| crystal | space group | system | method | remark | result |
|---|---|---|---|---|---|
| BrO4Y3 | Cmcm | C substitutional on O (C_{O}), site 8f at 0 0.27 0.09, in the growth that favours it most | r²SCAN with HSE06 band edges | further charges may be stable | formation energy at the VBM for charge state +4 -4.98 eV; formation energy at the VBM for charge state +3 -3.85 eV; formation energy at the VBM for charge state +2 -1.98 eV; formation energy at the VBM for charge state +1 0.56 eV; formation energy at the VBM for charge state 0 3.80 eV; formation energy at the VBM for charge state -1 7.21 eV |
| NaSmSe2 | R-3m | substitutional Fe on the Sm site, in the growth limit that most favours this defect | r²SCAN+rVV10 with HSE06 band edges | - | formation energy at the VBM for charge state +2 0.74 eV; formation energy at the VBM for charge state +1 0.73 eV; formation energy at the VBM for charge state 0 0.97 eV; formation energy at the VBM for charge state -1 2.34 eV; formation energy at the VBM for charge state -2 4.96 eV |
| beta-Mo2NdO8Rb | - | antisite Mo on the Nd sublattice (Mo_{Nd}), in the growth that favours it most | r²SCAN with HSE06 band edges | - | formation energy at the VBM for charge state +3 -5.08 eV; formation energy at the VBM for charge state +2 -3.77 eV; formation energy at the VBM for charge state +1 -1.69 eV; formation energy at the VBM for charge state 0 1.34 eV; formation energy at the VBM for charge state -1 6.20 eV |
| ordered In0.75Al0.25P | P-43m | antisite P on the Al sublattice (P_{Al}), in the growth that favours it most | r²SCAN with HSE06 band edges | - | formation energy at the VBM for charge state +2 -0.23 eV; formation energy at the VBM for charge state +1 0.86 eV; formation energy at the VBM for charge state 0 2.09 eV; formation energy at the VBM for charge state -1 3.98 eV; formation energy at the VBM for charge state -2 6.25 eV |
| AgAlHg2Te4 | I-42m | La substitutional on Hg (La_{Hg}), in the growth that favours it most | r²SCAN+rVV10 with HSE06 band edges | - | formation energy at the VBM for charge state +1 0.85 eV; formation energy at the VBM for charge state 0 1.82 eV; formation energy at the VBM for charge state -1 2.87 eV |
| InSbS | C2/m | O on S's site, in the growth that favours it most | r²SCAN+rVV10 with HSE06 band edges | - | formation energy at the VBM for charge state 0 0.78 eV; formation energy at the VBM for charge state -1 2.29 eV; formation energy at the VBM for charge state -2 3.61 eV |
| BaGeF6 | R-3m | Y on Ba's site, in the growth that favours it most | r²SCAN with HSE06 band edges | - | formation energy at the VBM for charge state +1 -3.47 eV; formation energy at the VBM for charge state -1 8.55 eV |
| ordered Ga0.75Al0.25N | P-43m | Ho substitutional on Ga (Ho_{Ga}), in the growth that favours it most | r²SCAN with HSE06 band edges | - | formation energy at the VBM for charge state +1 1.76 eV; formation energy at the VBM for charge state 0 1.92 eV |